| compound | symmetry | case | theory | remark | result |
|---|---|---|---|---|---|
| monoclinic HfO2 | P21/c | interstitial Rh, net spin 1 μB at charge +2 and 0 μB at charge +1 | hybrid DFT (HSE06) | such barriers missed their lab check, and real ones can be far lower | classical electron trapping barrier from configuration-coordinate potential energy curves, defect charge +2 before capture 1.52 eV; Marcus activation energy for electron capture by the defect in charge state +2 1.74 eV |
| α-quartz SiO2 | P3221 | Nb on Si's site, net spin 1 μB at charge 0 and 2 μB at charge -1 | DFT (r2SCAN) | from an extrapolated curve; such barriers missed their lab check, and real ones can be far lower | classical electron trapping barrier from configuration-coordinate potential energy curves, defect charge 0 before capture 0.06 eV; Marcus activation energy for electron capture by the defect in charge state 0 0.06 eV |